{"compound": "underdense amorphous InGaZnO4 of density 5.24 g/cm³", "system": "H atom (neighbours Zn at 1.76 Å (which has 4 O); nearest O at 2.39 and 2.56 Å) with the most spin in its sphere at interstitial H (charge 0; as H on metal; nearest metals Zn at 1.8 Å, Ga at 3.1 Å, Zn at 3.2 Å, In at 3.2 Å and In at 3.3 Å)", "method": "DFT-r2SCAN", "remark": "a learned potential made the glass; this form is never the stable one in HSE06", "l = 0 component of the spin population in the atom's PAW augmentation sphere [electrons]": 0.276}
{"compound": "Mg–Mg pair (neutral atoms, isolated)", "system": "lowest-energy spin-unrestricted solution found", "method": "scalar-relativistic r2SCAN", "excess of α over β electrons at an interatomic distance of 1.4 Å": 2, "excess of α over β electrons at an interatomic distance of 1.5 Å": 2, "excess of α over β electrons at an interatomic distance of 1.6 Å": 2, "excess of α over β electrons at an interatomic distance of 1.8 Å": 2, "excess of α over β electrons at an interatomic distance of 2 Å": 2, "excess of α over β electrons at an interatomic distance of 2.2 Å": 0.00}
{"compound": "atomic H adsorbed on β-Si3N4(0001) with 6.0 Cl and 6.0 NH per nm²", "system": "0.67 adsorbates per nm²", "method": "RPBE-D3//r2SCAN+rVV10", "remark": "not checked against measurements", "adsorption energy, negative when adsorption is favourable [eV]": -0.04, "adsorption energy referenced to half a gas-phase H2 molecule [eV]": 2.24}
{"compound": "an isolated pair of neutral Mn and Pb atoms", "system": "lowest electronic state found, the interaction energy over the bare nuclei's repulsion", "method": "scalar-relativistic r2SCAN", "remark": "not checked against measurements", "screening function at an interatomic distance of 0.35 Å": 0.0881, "screening function at an interatomic distance of 0.4 Å": 0.0687, "screening function at an interatomic distance of 0.45 Å": 0.0546, "screening function at an interatomic distance of 0.5 Å": 0.0441, "screening function at an interatomic distance of 0.6 Å": 0.0287, "screening function at an interatomic distance of 0.7 Å": 0.0188}